According to r²SCAN, the Sc-Co-Ru compound Sc4CoRu3 (space group I4/mmm) has a maximum on-site magnetic moment of 1.32 Bohr magnetons, a saturation magnetisation μ_0M_s of 0.00 T, a magnitude of the spin polarization at the Fermi level of 0.00 % and an energy of the lowest non-ferromagnetic order relative to the ferromagnetic state of -81 meV per magnetic atom.
At the r²SCAN level, the Zr-Co-Ga compound ZrCo4Ga3 (space group R-3m) shows a maximum on-site magnetic moment of 1.06 Bohr magnetons, a saturation magnetisation μ_0M_s of 0.00 T, a magnitude of the spin polarization at the Fermi level of 0.00 % and an energy of the lowest non-ferromagnetic order relative to the ferromagnetic state of -38 meV per magnetic atom.
According to r2SCAN+U, columbite copper niobate has a maximum on-site magnetic moment of 0.74 Bohr magnetons, a saturation magnetisation μ_0M_s of 0.00 T and an energy of the lowest non-ferromagnetic order relative to the ferromagnetic state of -3 meV per magnetic atom.
According to r2SCAN+rVV10, V2TeSe3 (space group Pm) (remark: the magnetic order is undecided) has a maximum on-site magnetic moment of 1.37 Bohr magnetons, a saturation magnetisation μ_0M_s of 0.22 T, a magnitude of the spin polarization at the Fermi level of 54 % and an energy of the lowest non-ferromagnetic order relative to the ferromagnetic state of 2 meV per magnetic atom.
According to r2SCAN+U, Ca3ZnV4(PO4)8 (space group C2/m) has a maximum on-site magnetic moment of 0.81 Bohr magnetons, a saturation magnetisation μ_0M_s of 0.00 T and an energy of the lowest non-ferromagnetic order relative to the ferromagnetic state of -2 meV per magnetic atom.
At the r2SCAN+rVV10 level, the Ho-In compound Ho4In3 (space group I4/mmm) (remark: 4f moments left out) shows a maximum on-site magnetic moment of 0.29 Bohr magnetons, a saturation magnetisation μ_0M_s of 0.09 T, a magnitude of the spin polarization at the Fermi level of 15 % and an energy of the lowest non-ferromagnetic order relative to the ferromagnetic state of 5 meV per magnetic atom.
At the r2SCAN+U level, zinc vanadium oxide (Zn2V3O8) (space group P31c) (remark: the magnetic order is undecided) shows a maximum on-site magnetic moment of 0.77 Bohr magnetons, a saturation magnetisation μ_0M_s of 0.25 T and an energy of the lowest non-ferromagnetic order relative to the ferromagnetic state of 0.0 meV per magnetic atom.
According to r2SCAN+rVV10, MnTa4C2S4 (space group R-3m) (remark: the magnetic order is undecided) has a maximum on-site magnetic moment of 3.88 Bohr magnetons, a saturation magnetisation μ_0M_s of 0.00 T, a magnitude of the spin polarization at the Fermi level of 0.00 % and an energy of the lowest non-ferromagnetic order relative to the ferromagnetic state of -1 meV per magnetic atom.